Computed values

HSE06 ΔSCF on r2SCAN+rVV10 geometries gives a surface Hf atom (bonded to 6 O, and to O of the adsorbate; 1.3 Å below the adsorbate-free surface's top heavy atom; one of 2 alike) beside reacted HCOOH (split into CHO2 (on Hf) and H (on O)) on pristine (-111) facet of m-HfO2 (surface coverage 0.76 nm⁻²) (remark: its lab check passed, but had no case like this; its calibration, in a metal, may not carry over; other products may be lower; less sure for a transition metal in a compound) a core-level Hf 4f7/2 binding energy (from the vacuum level of the adsorbate-free surface, calibrated to one measured line) of 21.66 eV.